DFT results

r2SCAN gives ordered CaAg2Ga1.5Al0.5 (space group P-4m2, tetragonal) a 400–700 nm absorption cross section per volume of a sphere in water in the small-particle limit of 31 μm²/μm³ and a 700–1350 nm absorption cross section per volume of a sphere in water in the small-particle limit of 3.9 μm²/μm³.